First-principles data

Formula & Symmetry & Case & Theory & Work function Φ [eV] & experimental value \\
\hline
Mg$_3$Si$_3$Sr & Cmcm, #63 & (100) surface plane, terminated by Mg3Si3Sr over Mg3Si3Sr & r2SCAN & 3.73 & - \\
WMo & Cmmm & (010) surface, ending in WMo over WMo & r2SCAN & 4.70 & - \\
TaW & Imma, #74 & (001) surface plane, terminated by Ta over W & r2SCAN & 4.92 & - \\
NiPt & C2/m, #12 & (001) surface plane, terminated by Ni over Pt & r2SCAN & 4.66 & - \\
Cl$_4$CrCs$_2$ & I4/mmm, #139 & (101) surface plane, terminated by half a plane of Cl over Cs & r²SCAN+rVV10 & 3.06 & - \\
MnO$_{16}$P$_4$V$_3$ & Pm, #6 & (001) surface plane, terminated by O over P and O & r2SCAN & 7.92 & - \\
CsCl-type RhIn & Pm-3m & (100) surface, ending in half a plane of In over Rh & r2SCAN & 4.07 & - \\
Ti4P3 & I-43d & (110) surface, ending in TiP over 2 Ti & r2SCAN & 3.89 & - \\
La3Co2Al3 & C2/m & (001) surface, ending in half a plane of Al over La & r2SCAN & 3.09 & - \\
TbPd2Si2 & I4/mmm & (001) surface, ending in Tb over Si & r2SCAN & 2.86 & - \\
GePd$_3$Y$_4$ & Pmm2, #25 & (011) surface plane, terminated by Y over Pd, Pd, Y, Y and Ge & r2SCAN & 3.59 & - \\
InTi$_2$V & P4/mmm, #123 & (001) surface plane, terminated by Ti over V & r2SCAN & 3.49 & - \\
Ir$_6$TaW & P-6m2, #187 & (10-10) surface plane, terminated by 2 Ir over TaIr & r2SCAN & 5.11 & - \\
O$_8$TiV$_3$ & Cm, #8 & (100) surface plane, terminated by O over V and 2 O & r2SCAN & 5.21 & - \\
cubic P$_2$Si & - & (110) surface plane, terminated by P over Si (out of Si$_2$P$_2$) and P & r2SCAN & 5.23 & - \\
Y4Sb3 & I-43d & (110) surface, ending in half a plane of Y over Sb & r²SCAN+rVV10 & 3.08 & - \\
InNi$_2$Sc & Fm-3m, #225 & (100) surface plane, terminated by ScIn over 2 Ni & r2SCAN & 3.74 & - \\
AlC$_2$Cr$_2$Ti & P6$_3$/mmc, #194 & (10-10) surface plane, terminated by 0.5 Al (out of TiAl) over Cr (out of CrC), C (out of CrC), TiAl$_{0.5}$ (out of TiAl) and CrC & r2SCAN & 4.27 & - \\
CHf$_2$In MAX phase & - & (10-11) surface plane, terminated by In over Hf and C & r2SCAN & 3.91 & - \\
CaLa5In3 & P-62m & (10-11) surface, ending in Ca over LaIn & r2SCAN & 2.88 & - \\
In$_2$MgSn & P4mm, #99 & (001) surface plane, terminated by In over Mg & r2SCAN & 4.20 & - \\
La$_2$O$_{10}$Ti$_3$V & I-4m2, #119 & (101) surface plane, terminated by O over TiO, O, TiO and VO & r2SCAN & 3.19 & - \\
Pr$_3$Tl$_5$ & Cmcm, #63 & (111) surface plane, terminated by Pr over Pr and 2 Tl & r2SCAN & 3.37 & - \\
Ga8As7N & F-43m & (111) surface, ending in Ga over As3N & r2SCAN & 5.60 & - \\
cubic LaO$_3$Ti & - & (310) surface plane, terminated by La (out of LaTiO) over 2 O & r2SCAN & 2.48 & - \\
CRu$_2$Si$_2$Y$_2$ & C2/m, #12 & (100) surface plane, terminated by Y over Si & r2SCAN & 2.69 & - \\
RuV$_3$Zr$_2$ & P6$_3$/mmc, #194 & (10-11) surface plane, terminated by half a plane of Ru over ZrV & r2SCAN & 3.30 & - \\
Y3Ir2PdIn2Sn & Amm2 & (010) surface, ending in half a plane of YPdSn over In & r2SCAN & 3.86 & - \\
tetragonal BFe$_2$ & I4/mcm, #140 & (110) surface plane, terminated by 2 Fe over Fe & r2SCAN & 4.41 & BFe2 (I4/mcm): work function = 3.3 eV \\
Laves phase Fe$_3$GeU$_2$ & P6$_3$/mmc, #194 & (10-11) surface plane, terminated by U over UFe & r2SCAN & 3.22 & - \\
Ba$_7$Ir$_6$O$_{19}$ & C2/m, #12 & (001) surface plane, terminated by Ba over O & r2SCAN & 2.59 & - \\
TmNi2B2C & I4/mmm & (101) surface, ending in Ni over B & r2SCAN & 4.82 & - \\